DFT results

SnGe2C3 [Cc], P substituting for C (site 2 of 3), 1 in 18 by PBE -> calculated widest gap in the density of states around E<sub>F</sub> 1.280 eV, calculated energy gap between occupied and unoccupied states 0.000 eV
In<sub>2</sub>SiGeO<sub>7</sub> [Imma, #74] by LDA -> average electron effective mass 0.21 m_e